Simulation summary

Crystal, System, Functional, Remark, "RMS field spread σ_B of the whole In, Ga and H EPR hyperfine pattern about its center of gravity [mT]", "Standard deviation of the full EPR spectrum due to In, Ga and H hyperfine splittings excluding the largest-contributing nucleus [mT]", "Spin delocalization (participation ratio, fraction of the ~170-atom cell)"
amorphous InGaZnO4 cooled from the melt at 270 K/ps, "O vacancy holding one H (charge 0; as H on metal; the missing O was bonded to 1 In, 1 Ga and 1 Zn; nearest metals Zn at 1.4 Å, Ga at 2.0 Å, In at 3.0 Å, In at 3.2 Å and Ga at 3.3 Å)", DFT-r2SCAN, not checked against measurements; a learned potential made the glass; it may ionize in a larger cell; this form is never the stable one in HSE06, 346.0, 131.6, 0.054